Relaxed structures from a DFT study of Ni substituting for Si at the (114)[1-10] symmetric tilt grain boundary in C11b WSi2

They can include metastable forms and reference structures, such as a clean host or a free molecule. Learned potentials proposed many of the starting structures, and made any amorphous part.

A slab (NiSi95W48), relaxed in r2SCAN with the first 24 atoms held:
144
Lattice="6.8128 -5.9878 0 6.8128 5.9878 0 0 0 37.21" pbc="T T F"
Si 1.984 0.124 16.901
Si 6.526 0.124 16.901
Si 11.068 0.124 16.901
Si 6.538 -2.527 17.208
Si 4.267 3.461 17.208
Si 8.809 3.461 17.208
W 6.48 -5.102 17.763
W 4.209 0.886 17.763
W 8.751 0.886 17.763
Si 4.564 -1.54 18.155
Si 9.106 -1.54 18.155
Si 6.835 4.448 18.155
Si 7.688 -3.392 19.041
Si 5.416 2.596 19.041
Si 9.958 2.596 19.041
W 2.389 -0.975 19.374
W 6.931 -0.975 19.374
W 11.473 -0.975 19.374
Si 2.749 1.519 19.88
Si 7.291 1.519 19.88
Si 11.833 1.519 19.88
Si 4.812 -1.76 20.519
Si 9.355 -1.76 20.519
Si 7.083 4.228 20.519
Si 6.553 -5.511 6.496
Si 4.282 0.477 6.496
Si 8.824 0.477 6.496
W 2.01 0.802 7.521
W 6.552 0.802 7.521
W 11.094 0.802 7.521
Si 1.988 -1.669 7.926
Si 6.53 -1.669 7.926
Si 11.072 -1.669 7.926
Si 6.546 -4.017 8.267
Si 4.275 1.971 8.267
Si 8.817 1.971 8.267
W 4.268 -0.769 8.922
W 8.81 -0.769 8.922
W 6.539 5.218 8.922
Si 4.271 -3.313 9.293
Si 8.813 -3.313 9.293
Si 6.542 2.675 9.293
Si 1.998 0.069 9.886
Si 6.54 0.069 9.886
Si 11.082 0.069 9.886
W 6.542 -2.484 10.413
W 4.271 3.504 10.413
W 8.812 3.504 10.413
Si 6.541 -5.043 10.832
Si 4.27 0.944 10.832
Si 8.812 0.944 10.832
Si 4.27 -1.64 11.35
Si 8.812 -1.64 11.35
Si 6.541 4.348 11.35
W 8.812 -4.191 11.863
W 6.541 1.797 11.863
W 11.083 1.797 11.863
Si 1.999 -0.769 12.36
Si 6.541 -0.769 12.36
Si 11.083 -0.769 12.36
Si 6.541 -3.347 12.845
Si 4.27 2.641 12.845
Si 8.812 2.641 12.845
W 4.27 0.079 13.333
W 8.812 0.079 13.332
W 13.353 0.079 13.333
Si 4.269 -2.494 13.857
Si 8.811 -2.494 13.857
Si 6.54 3.494 13.857
Si 2 0.923 14.329
Si 6.542 0.924 14.329
Si 11.084 0.923 14.329
W 1.998 -1.629 14.84
W 6.54 -1.629 14.84
W 11.082 -1.629 14.84
Si 6.549 -4.224 15.322
Si 4.278 1.764 15.322
Si 8.82 1.764 15.322
Si 4.258 -0.766 15.772
Si 8.8 -0.766 15.772
Si 6.529 5.222 15.772
W 4.295 -3.345 16.298
W 8.837 -3.345 16.298
W 6.566 2.643 16.297
W 7.21 -5.219 20.921
W 4.937 0.766 20.918
W 9.481 0.766 20.919
Si 7.103 -2.658 21.415
Si 4.831 3.326 21.407
Si 9.374 3.326 21.408
Si 2.623 -0.078 21.882
Si 7.163 -0.08 21.882
Si 11.705 -0.078 21.882
W 4.868 -3.506 22.367
W 9.411 -3.506 22.367
W 7.14 2.48 22.353
Si 4.888 -0.917 22.926
Si 9.425 -0.917 22.926
Si 7.156 5.072 22.92
Si 7.144 -4.356 23.369
Si 4.875 1.628 23.366
Si 9.415 1.629 23.366
W 2.621 -1.789 23.853
W 7.158 -1.791 23.858
W 4.881 4.2 23.852
Si 2.609 0.766 24.375
Si 7.149 0.758 24.368
Si 11.691 0.767 24.375
Si 7.154 3.347 24.827
Si 4.889 -2.643 24.856
Si 9.417 -2.643 24.855
W 0.339 -0.064 25.353
W 4.876 -0.077 25.353
W 9.429 -0.077 25.354
Si 7.153 -3.49 25.879
Si 4.874 2.473 25.858
Si 9.431 2.474 25.858
Si 2.623 -0.924 26.376
Si 11.681 -0.924 26.376
Si 7.151 -0.853 26.485
W 7.152 1.697 26.726
W 2.607 1.634 26.807
W 11.699 1.634 26.808
Si 4.89 -1.803 27.335
Si 9.412 -1.803 27.335
Si 7.152 4.185 27.294
Si 7.153 -5.202 27.934
Si 5.05 0.782 28.021
Si 9.26 0.777 28.014
W 7.152 -2.637 28.31
W 4.882 3.344 28.288
W 9.418 3.342 28.287
Si 2.638 0.047 28.919
Si 11.67 0.048 28.92
Ni 7.157 0.152 28.947
Si 7.144 2.366 29.182
Si 4.868 -3.571 29.266
Si 9.427 -3.573 29.265
W 4.845 -1.143 29.726
W 9.469 -1.147 29.726
W 7.156 4.848 29.676
Si 7.156 -1.294 30.615
Si 2.584 -1.399 30.739
Si 11.728 -1.401 30.739

A slab (NiSi95W48, net moment 0.2 μB), relaxed in r2SCAN with the first 24 atoms held:
144
Lattice="6.8128 -5.9878 0 6.8128 5.9878 0 0 0 37.21" pbc="T T F"
Si 1.984 0.124 16.901
Si 6.526 0.124 16.901
Si 11.068 0.124 16.901
Si 6.538 -2.527 17.208
Si 4.267 3.461 17.208
Si 8.809 3.461 17.208
W 6.48 -5.102 17.763
W 4.209 0.886 17.763
W 8.751 0.886 17.763
Si 4.564 -1.54 18.155
Si 9.106 -1.54 18.155
Si 6.835 4.448 18.155
Si 7.688 -3.392 19.041
Si 5.416 2.596 19.041
Si 9.958 2.596 19.041
W 2.389 -0.975 19.374
W 6.931 -0.975 19.374
W 11.473 -0.975 19.374
Si 2.749 1.519 19.88
Si 7.291 1.519 19.88
Si 11.833 1.519 19.88
Si 4.812 -1.76 20.519
Si 9.355 -1.76 20.519
Si 7.083 4.228 20.519
Si 6.554 -5.511 6.496
Si 4.283 0.477 6.496
Si 8.825 0.477 6.496
W 2.011 0.802 7.521
W 6.553 0.802 7.521
W 11.095 0.802 7.521
Si 1.989 -1.669 7.926
Si 6.531 -1.669 7.926
Si 11.073 -1.669 7.926
Si 6.547 -4.018 8.267
Si 4.276 1.97 8.267
Si 8.818 1.971 8.267
W 4.269 -0.77 8.922
W 8.811 -0.77 8.922
W 6.54 5.218 8.922
Si 4.272 -3.313 9.293
Si 8.814 -3.313 9.293
Si 6.543 2.675 9.293
Si 1.999 0.069 9.886
Si 6.541 0.069 9.886
Si 11.083 0.069 9.886
W 6.542 -2.484 10.414
W 4.271 3.503 10.414
W 8.813 3.503 10.414
Si 6.541 -5.044 10.832
Si 4.27 0.944 10.832
Si 8.812 0.944 10.832
Si 4.27 -1.64 11.351
Si 8.812 -1.64 11.351
Si 6.541 4.348 11.351
W 8.813 -4.191 11.863
W 6.542 1.797 11.863
W 11.084 1.797 11.863
Si 2 -0.769 12.36
Si 6.541 -0.769 12.36
Si 11.083 -0.769 12.36
Si 6.542 -3.347 12.845
Si 4.271 2.641 12.845
Si 8.813 2.641 12.845
W 4.27 0.079 13.333
W 8.812 0.079 13.333
W 13.354 0.079 13.333
Si 4.269 -2.494 13.857
Si 8.811 -2.494 13.857
Si 6.54 3.494 13.857
Si 2.001 0.923 14.329
Si 6.542 0.923 14.329
Si 11.084 0.923 14.329
W 1.998 -1.629 14.84
W 6.54 -1.629 14.84
W 11.082 -1.629 14.84
Si 6.549 -4.224 15.323
Si 4.278 1.764 15.323
Si 8.82 1.764 15.322
Si 4.258 -0.766 15.773
Si 8.8 -0.766 15.773
Si 6.529 5.222 15.773
W 4.295 -3.345 16.298
W 8.837 -3.345 16.298
W 6.566 2.643 16.298
W 7.209 -5.22 20.922
W 4.94 0.768 20.922
W 9.48 0.767 20.923
Si 7.103 -2.661 21.408
Si 4.833 3.327 21.409
Si 9.374 3.327 21.406
Si 2.623 -0.077 21.88
Si 7.166 -0.078 21.882
Si 11.706 -0.078 21.881
W 4.87 -3.504 22.367
W 9.412 -3.504 22.366
W 7.141 2.484 22.367
Si 4.888 -0.914 22.922
Si 9.429 -0.916 22.926
Si 7.157 5.074 22.922
Si 7.146 -4.354 23.366
Si 4.876 1.634 23.366
Si 9.417 1.629 23.366
W 2.618 -1.788 23.852
W 7.16 -1.786 23.861
W 4.889 4.201 23.861
Si 2.61 0.761 24.368
Si 7.151 0.771 24.376
Si 11.695 0.771 24.376
Si 4.886 -2.642 24.846
Si 7.155 3.345 24.846
Si 9.427 -2.64 24.854
W 0.341 -0.065 25.35
W 4.885 -0.064 25.35
W 9.426 -0.073 25.361
Si 7.16 -3.501 25.871
Si 4.88 2.487 25.869
Si 9.427 2.485 25.855
Si 2.613 -0.913 26.364
Si 7.15 -0.909 26.39
Si 11.7 -0.909 26.391
W 2.615 1.627 26.781
W 7.166 1.649 26.798
W 11.688 1.65 26.798
Si 4.875 -1.79 27.312
Si 7.161 4.197 27.312
Si 9.426 -1.834 27.352
Si 9.426 0.805 27.929
Si 7.175 -5.138 27.957
Si 4.87 0.848 27.956
W 7.118 -2.615 28.295
W 4.916 3.371 28.293
W 9.424 3.382 28.275
Si 2.616 0.034 28.845
Si 7.147 0.11 28.997
Si 11.71 0.107 28.991
Ni 9.415 -3.578 29.269
Si 4.813 -3.545 29.282
Si 7.212 2.445 29.282
W 4.908 -1.075 29.689
W 9.429 -1.095 29.687
W 7.141 4.915 29.689
Si 7.198 -1.507 30.693
Si 11.663 -1.504 30.693
Si 2.618 -1.377 30.698

A slab (NiSi95W48), relaxed in r2SCAN with the first 24 atoms held:
144
Lattice="6.8128 -5.9878 0 6.8128 5.9878 0 0 0 37.21" pbc="T T F"
Si 1.984 0.124 16.901
Si 6.526 0.124 16.901
Si 11.068 0.124 16.901
Si 6.538 -2.527 17.208
Si 4.267 3.461 17.208
Si 8.809 3.461 17.208
W 6.48 -5.102 17.763
W 4.209 0.886 17.763
W 8.751 0.886 17.763
Si 4.564 -1.54 18.155
Si 9.106 -1.54 18.155
Si 6.835 4.448 18.155
Si 7.688 -3.392 19.041
Si 5.416 2.596 19.041
Si 9.958 2.596 19.041
W 2.389 -0.975 19.374
W 6.931 -0.975 19.374
W 11.473 -0.975 19.374
Si 2.749 1.519 19.88
Si 7.291 1.519 19.88
Si 11.833 1.519 19.88
Si 4.812 -1.76 20.519
Si 9.355 -1.76 20.519
Si 7.083 4.228 20.519
Si 6.553 -5.511 6.496
Si 4.282 0.477 6.496
Si 8.824 0.477 6.496
W 2.011 0.802 7.521
W 6.553 0.802 7.521
W 11.094 0.802 7.521
Si 1.99 -1.669 7.926
Si 6.532 -1.669 7.926
Si 11.074 -1.669 7.926
Si 6.546 -4.018 8.267
Si 4.276 1.97 8.267
Si 8.817 1.97 8.267
W 4.269 -0.77 8.922
W 8.811 -0.77 8.922
W 6.54 5.218 8.922
Si 4.272 -3.313 9.293
Si 8.814 -3.313 9.293
Si 6.543 2.674 9.293
Si 1.999 0.069 9.886
Si 6.541 0.069 9.886
Si 11.083 0.069 9.886
W 6.542 -2.485 10.413
W 4.271 3.503 10.413
W 8.813 3.503 10.413
Si 6.541 -5.044 10.832
Si 4.27 0.944 10.832
Si 8.812 0.944 10.832
Si 4.27 -1.64 11.35
Si 8.812 -1.64 11.35
Si 6.541 4.347 11.35
W 8.813 -4.191 11.863
W 6.542 1.796 11.863
W 11.084 1.797 11.863
Si 2 -0.769 12.36
Si 6.541 -0.769 12.359
Si 11.083 -0.769 12.36
Si 6.542 -3.347 12.845
Si 4.271 2.641 12.845
Si 8.813 2.641 12.845
W 4.27 0.079 13.332
W 8.812 0.079 13.333
W 13.354 0.079 13.333
Si 4.269 -2.494 13.857
Si 8.811 -2.494 13.857
Si 6.54 3.493 13.857
Si 2.001 0.923 14.329
Si 6.543 0.923 14.329
Si 11.084 0.923 14.329
W 1.998 -1.629 14.84
W 6.54 -1.629 14.84
W 11.082 -1.629 14.84
Si 6.549 -4.224 15.323
Si 4.278 1.764 15.323
Si 8.82 1.764 15.323
Si 4.258 -0.766 15.773
Si 8.8 -0.766 15.773
Si 6.529 5.222 15.773
W 4.296 -3.345 16.297
W 8.838 -3.345 16.298
W 6.566 2.643 16.297
W 7.211 -5.221 20.916
W 4.941 0.768 20.921
W 9.481 0.769 20.922
Si 7.104 -2.664 21.406
Si 4.833 3.328 21.409
Si 9.375 3.329 21.41
Si 2.622 -0.077 21.883
Si 7.165 -0.081 21.881
Si 11.709 -0.077 21.882
W 4.872 -3.503 22.365
W 9.413 -3.503 22.365
W 7.142 2.482 22.364
Si 4.887 -0.915 22.921
Si 9.432 -0.915 22.921
Si 7.158 5.079 22.929
Si 7.149 -4.355 23.371
Si 4.874 1.634 23.365
Si 9.421 1.635 23.366
W 2.629 -1.793 23.858
W 7.161 -1.793 23.859
W 4.88 4.194 23.859
Si 2.602 0.77 24.375
Si 7.153 0.774 24.365
Si 11.705 0.77 24.374
Si 4.894 -2.646 24.847
Si 9.421 -2.647 24.848
Si 7.157 3.342 24.852
W 0.343 -0.096 25.302
W 4.871 -0.06 25.347
W 9.442 -0.061 25.347
Si 7.157 -3.555 25.916
Si 4.875 2.491 25.871
Si 9.439 2.49 25.869
Si 7.156 -0.894 26.33
Si 2.569 -0.91 26.388
Si 11.743 -0.909 26.389
W 2.609 1.645 26.812
W 11.706 1.645 26.811
W 7.157 1.658 26.787
Si 4.868 -1.783 27.294
Si 9.446 -1.783 27.294
Si 7.157 4.235 27.372
Si 4.841 0.793 27.912
Si 9.475 0.792 27.911
W 7.155 -2.469 28.266
W 4.856 3.335 28.312
W 9.457 3.334 28.308
Ni 7.172 -4.931 28.696
Si 2.485 -0.032 28.847
Si 11.836 -0.021 28.857
Si 7.158 0.06 28.873
Si 5.068 -3.539 29.238
Si 9.241 -3.535 29.238
Si 7.158 2.375 29.231
W 4.884 -1.075 29.678
W 9.435 -1.072 29.678
W 7.159 4.724 29.827
Si 2.653 -1.393 30.741
Si 11.665 -1.392 30.743
Si 7.159 -1.271 30.768

A slab (NiSi95W48), relaxed in r2SCAN with the first 24 atoms held:
144
Lattice="6.8128 -5.9878 0 6.8128 5.9878 0 0 0 37.21" pbc="T T F"
Si 1.984 0.124 16.901
Si 6.526 0.124 16.901
Si 11.068 0.124 16.901
Si 6.538 -2.527 17.208
Si 4.267 3.461 17.208
Si 8.809 3.461 17.208
W 6.48 -5.102 17.763
W 4.209 0.886 17.763
W 8.751 0.886 17.763
Si 4.564 -1.54 18.155
Si 9.106 -1.54 18.155
Si 6.835 4.448 18.155
Si 7.688 -3.392 19.041
Si 5.416 2.596 19.041
Si 9.958 2.596 19.041
W 2.389 -0.975 19.374
W 6.931 -0.975 19.374
W 11.473 -0.975 19.374
Si 2.749 1.519 19.88
Si 7.291 1.519 19.88
Si 11.833 1.519 19.88
Si 4.812 -1.76 20.519
Si 9.355 -1.76 20.519
Si 7.083 4.228 20.519
Si 6.631 -5.171 6.402
Si 4.328 0.477 6.465
Si 8.859 0.495 6.467
Ni 7.867 -3.034 7.207
W 2.083 0.699 7.473
W 11.126 0.832 7.509
W 6.578 0.872 7.514
Si 6.423 -1.56 7.927
Si 11.066 -1.634 7.877
Si 8.768 4.268 7.952
Si 4.302 1.974 8.239
Si 8.838 1.894 8.325
Si 6.45 -4.169 8.503
W 4.263 -0.77 8.94
W 8.782 -0.784 8.892
W 6.545 5.261 8.934
Si 4.26 -3.286 9.293
Si 8.858 -3.342 9.298
Si 6.539 2.683 9.296
Si 2 0.071 9.89
Si 6.532 0.092 9.881
Si 11.049 0.069 9.884
W 6.543 -2.482 10.422
W 4.266 3.505 10.389
W 8.807 3.502 10.411
Si 4.276 0.941 10.841
Si 8.807 0.943 10.833
Si 6.547 -5.06 10.88
Si 8.806 -1.633 11.332
Si 6.543 4.351 11.346
Si 4.268 -1.641 11.358
W 8.816 -4.189 11.858
W 6.542 1.803 11.865
W 11.079 1.795 11.866
Si 2 -0.77 12.363
Si 6.541 -0.765 12.36
Si 11.081 -0.773 12.358
Si 6.54 -3.342 12.847
Si 4.273 2.643 12.839
Si 8.813 2.636 12.85
W 4.269 0.079 13.335
W 8.812 0.079 13.331
W 13.352 0.078 13.34
Si 4.268 -2.496 13.859
Si 8.811 -2.493 13.854
Si 6.539 3.494 13.858
Si 2.001 0.924 14.331
Si 6.542 0.925 14.329
Si 11.082 0.924 14.33
W 1.998 -1.628 14.84
W 6.539 -1.628 14.839
W 11.08 -1.628 14.837
Si 6.548 -4.223 15.324
Si 4.278 1.765 15.322
Si 8.819 1.763 15.324
Si 4.258 -0.766 15.775
Si 8.799 -0.765 15.771
Si 6.528 5.221 15.777
W 4.295 -3.345 16.299
W 8.837 -3.344 16.297
W 6.566 2.643 16.298
W 7.21 -5.22 20.923
W 4.938 0.767 20.922
W 9.482 0.767 20.923
Si 7.103 -2.66 21.406
Si 4.833 3.326 21.407
Si 9.375 3.326 21.407
Si 2.622 -0.078 21.881
Si 7.166 -0.078 21.88
Si 11.709 -0.077 21.881
W 4.87 -3.504 22.368
W 9.413 -3.504 22.368
W 7.142 2.484 22.366
Si 4.887 -0.915 22.92
Si 9.43 -0.915 22.921
Si 7.159 5.072 22.924
Si 7.147 -4.356 23.364
Si 4.877 1.632 23.363
Si 9.417 1.633 23.364
W 2.617 -1.788 23.861
W 7.161 -1.791 23.856
W 4.892 4.2 23.861
Si 2.609 0.772 24.375
Si 7.153 0.769 24.374
Si 11.697 0.772 24.376
Si 4.887 -2.642 24.847
Si 9.426 -2.643 24.846
Si 7.157 3.34 24.849
W 4.886 -0.067 25.348
W 9.426 -0.067 25.348
W 0.343 -0.065 25.355
Si 7.156 -3.494 25.872
Si 4.881 2.482 25.866
Si 9.432 2.482 25.867
Si 2.607 -0.921 26.371
Si 7.156 -0.899 26.392
Si 11.705 -0.921 26.372
W 2.619 1.641 26.808
W 11.696 1.64 26.809
W 7.158 1.65 26.801
Si 4.877 -1.788 27.298
Si 9.437 -1.789 27.297
Si 7.156 4.186 27.322
Si 7.157 -5.169 27.932
Si 4.921 0.833 27.934
Si 9.394 0.833 27.936
W 7.157 -2.612 28.258
W 4.869 3.373 28.296
W 9.442 3.375 28.297
Si 2.624 0.095 28.906
Si 11.694 0.1 28.911
Si 7.159 -0.068 29.055
Si 4.98 -3.497 29.303
Si 9.329 -3.501 29.302
Si 7.156 2.388 29.25
W 4.812 -1.038 29.628
W 9.51 -1.043 29.628
W 7.161 4.877 29.696
Si 2.587 -1.332 30.734
Si 11.736 -1.336 30.732
